| Formula | Case | Method | Remark | Result |
|---|---|---|---|---|
| SiO2(101) (α-cristobalite, 4.9 single silanols/nm²) | band of the Si-O stretch of OH bonded to Hf and Si (mixed with the motion of the slab's own bonds; one mode per cell) at the reacting site after the step O-HfCl3* + H2S → O-HfCl2(SH)* + HCl (earlier: HfCl4 binds at O-H and loses Cl as HCl), 1.6 nm² cell | rev-vdW-DF2 | such values missed their lab check in r2SCAN+rVV10; the product may have lower forms | ν̃_harm 795 cm⁻¹ |
| Si(100)-(2×1):H with one H bonded to each Si of every dimer | band of the rock of CH3 bonded to C (mixed with the C-C stretch of CH2 bonded to C and Si; C-C stretch of CH3 bonded to C; the 2nd highest in wavenumber of 3 such; one mode per cell) at the reacting site after the step Si-H* + Si(nPr)Cl3 → Si-Si(nPr)Cl2* + HCl, 1.2 nm² cell | r²SCAN+rVV10 | the product may have lower forms | ν̃_harm 907 cm⁻¹; harmonic wavenumber with deuterium substituted for hydrogen 718 cm⁻¹ |
| β-Si3N4(0001) with 6.0 NH2 and 6.0 NH per nm² | band of the scissor of NH2 bonded to Si (mixed with the antisymmetric deformation of CH3 bonded to N; one mode per cell) at the reacting site after the step N-H* + SiMe2(NMe2)2 → N-SiMe2(NMe2)* + HNMe2, 1.5 nm² cell | r²SCAN+rVV10 | such values missed their lab check in r2SCAN+rVV10; the product may have lower forms | ν̃_harm 1534 cm⁻¹; harmonic wavenumber with deuterium substituted for hydrogen 1151 cm⁻¹ |